Simulation summary

* PbSiGe2 (space group P3m1): PET-MAD-S 1.6 (machine-learned potential) lowest zone-center optical phonon frequency (negative if imaginary) 48.77 1/cm
* MnCoPt2 (space group Pmmm), -1.2% axial strain in the [100] direction: PBEsol magnetization M 0.00 μ_B/atom
* MoSi3C4 (space group Cm): MACE-MPA-0 (machine-learned potential) ΔEf 0.01 eV atom⁻¹
* CoSi2 (space group P4/mmm): PBEsol (remark: doubtful) magnetization M 0.03 μ_B/atom
* cubic perovskite BaZrO3, (001)-plane biaxial strain: +4.5%, cell clamped out of plane: PBE E(ε) − E(0) 59.69 meV atom⁻¹, mean in-plane normal stress in the tension-positive convention 12.67 GPa
* SnGeSiO6 (space group P2): rigid-ion Morse (force field) lowest zone-center optical phonon frequency (negative if imaginary) -38.48 1/cm
* HfZrO4 (space group P21): PBEsol cell parameter a 5.034 Å, lattice parameter b 5.055 Å, unit-cell edge length c 5.240 Å, mass density 8.311 g/cm3, mean nearest-neighbour (NN) spacing 2.064 Å, lattice angle β of the conventional cell 90.02 deg
* Mg2CdSn5O8 (space group Pm), at 4 GPa: r²SCAN+D3(BJ) largest Cd–ligand distance in the first coordination shell 2.266 Å, volumetric change -8.152 %
* VMo4Si10 (space group I4/mmm), +1.6% axial strain along [001] at fixed cross-section: PET-OMAD-S (machine-learned potential) E(ε) − E(0) 4.637 meV atom⁻¹, stress along the uniaxial loading direction (positive for tension) 6.893 GPa
* C2Ge3Si3 (space group Cm): PBEsol N(E) within ~0.2 eV of EF 0.124 states/eV per atom
* Cs2RbAsBr6 (space group Fm-3m), (001) biaxial strain, ε = +1%: PBEsol hole eff. mass (directional harmonic avg.) 1.042 m_0, E(ε) − E(0) 0.841 meV atom⁻¹, mean in-plane normal stress in the tension-positive convention 0.380 GPa
* MoSiC2 (space group P63mc), at 6 GPa: r2SCAN DOS at EF 0.300 states/eV per atom
* Ca2CuO2Cl2 (space group I4/mmm), (001) biaxial strain, ε = +2%: PBEsol+D3 N(E) within ~0.2 eV of EF 0.137 states/eV per atom
* Bi2Te (space group P-3m1), in the Bi2Se lattice: r²SCAN+D3(BJ)-ATM+SOC calculated bandgap 0.00 eV
* GaP, two-dimensional crystal: r²SCAN+D4 E_vac − E_VBM 5.53 eV
* KMgSb (space group P4/nmm): AM05 (remark: without LO-TO splitting) highest phonon wavenumber at q = 0 (without LO–TO splitting) 270 1/cm